At the HSE06@PBE level, a 2D sheet of In3Se2S in Cm, No. 8 (1-layer) shows an ionisation energy of 6.6 eV.
At the PBEsol level, Cs2NiO2 (110) in I4/mmm, No. 139 (film 9.2 angstroms in thickness) shows an ionisation energy of 3.7 eV.
At the LDA level, a 2D sheet of SiC (silicon carbide) in P-6m2, No. 187 (N = 2 layers) (remark: doubtful) shows an ionisation energy of 5.5 eV. When SiC (phase not stated) is measured, the ionisation energy is 6.46 eV (p-type; sum of electron affinity and band gap).
At the PW91 level, the (010) surface plane of Au2O3 (auric oxide) in Fdd2, No. 43 (film 9.7 angstroms in thickness) shows an ionisation energy of 6.5 eV.
At the PBE+D3(BJ) level, the (010) surface of SrMgF4 in Cmc21 (22.1 Å film) shows an ionisation energy of 7.9 eV.
At the HSE06@PBE level, ordered Sn0.25Si0.75 (001) in Cmcm, No. 63 (slab thickness 4.0 Å, H-passivated) shows an ionisation energy of 5.4 eV.
According to PBE, the (010) surface plane of sinoite (disilicon dinitride oxide) (film 5.5 angstroms in thickness) has an ionisation energy of 6.4 eV.
At the PBE+D3(BJ) level, a 2D sheet of BiSbSeTe2 in R3m, No. 160 (N = 3 layers) (remark: doubtful) shows an ionisation energy of 4.4 eV.